DFT results

compound & symmetry & theory & remark & mixing enthalpy with respect to F-43m GdPtBi and F-43m LaPtBi [meV per atom] \\
\hline
LaGd3Pt4Bi4 & P-43m & PW91+U & doubtful: it includes the strain energy of another functional's geometry & 4.252 \\